* tetragonal TiBaLi2O4 (I-42m, tetragonal), neutral Ti vacancy (V_Ti), supercell of 32 atoms: DFT-PBEsol average outward breathing displacement of the defect's nearest neighbours 0.536 Å, maximum host-atom displacement 0.567 Å